Calculated properties

When Ba<sub>2</sub>O<sub>3</sub>Sr (space group No. 71) is calculated with r2SCAN meta-GGA, the elastic constant C<sub>11</sub> is 134 GPa, the elastic constant C<sub>12</sub> is 46.2 GPa, the elastic constant C<sub>13</sub> is 55.6 GPa, the elastic constant C<sub>22</sub> is 141 GPa, the elastic constant C<sub>23</sub> is 50.8 GPa and the elastic constant C<sub>33</sub> is 136 GPa.

We ran r2SCAN meta-GGA on La3Rh2Ge4 (space group C2/m) and found that its elastic constant C<sub>46</sub> is 4.1 GPa.

When C<sub>13</sub>H<sub>14</sub>BN<sub>3</sub>O (space group No. 1) is calculated with r²SCAN+rVV10, the elastic constant C<sub>45</sub> is 0.6 GPa, the elastic constant C<sub>46</sub> is -2.3 GPa and the elastic constant C<sub>56</sub> is -0.5 GPa.

When C<sub>2</sub>H<sub>4</sub>N<sub>12</sub> (space group No. 14) is calculated with r²SCAN+rVV10, the elastic constant C<sub>11</sub> is 25.8 GPa, the elastic constant C<sub>12</sub> is 15.6 GPa, the elastic constant C<sub>13</sub> is 13.5 GPa, the elastic constant C<sub>22</sub> is 23.4 GPa, the elastic constant C<sub>23</sub> is 6.3 GPa and the elastic constant C<sub>33</sub> is 24.2 GPa.

We ran r²SCAN+rVV10 on Ag<sub>2</sub>As<sub>2</sub>CsRb<sub>3</sub> (space group No. 6) and found that its elastic constant C<sub>11</sub> is 33.9 GPa, its elastic constant C<sub>12</sub> is 11.8 GPa, its elastic constant C<sub>13</sub> is 21.8 GPa, its elastic constant C<sub>22</sub> is 33.7 GPa, its elastic constant C<sub>23</sub> is 16.4 GPa and its elastic constant C<sub>33</sub> is 30.0 GPa.

When Ba<sub>3</sub>In<sub>4</sub>Zn (space group No. 59) is calculated with r2SCAN meta-GGA, the elastic constant C<sub>44</sub> is 3.8 GPa, the elastic constant C<sub>55</sub> is 24.1 GPa and the elastic constant C<sub>66</sub> is 14.6 GPa.

When O<sub>4</sub>SnTi (space group No. 8) is calculated with r2SCAN meta-GGA, the elastic constant C<sub>44</sub> is 82.3 GPa, the elastic constant C<sub>55</sub> is 129 GPa, the elastic constant C<sub>66</sub> is 76.0 GPa, the elastic constant C<sub>15</sub> is 28.5 GPa, the elastic constant C<sub>25</sub> is 67.6 GPa and the elastic constant C<sub>35</sub> is 28.1 GPa.

When SScTeY (space group No. 160) is calculated with r2SCAN meta-GGA, the elastic constant C<sub>11</sub> is 136 GPa, the elastic constant C<sub>12</sub> is 39.9 GPa, the elastic constant C<sub>13</sub> is 55.3 GPa, the elastic constant C<sub>33</sub> is 162 GPa, the elastic constant C<sub>44</sub> is 57.5 GPa and the elastic constant C<sub>14</sub> is -10.9 GPa.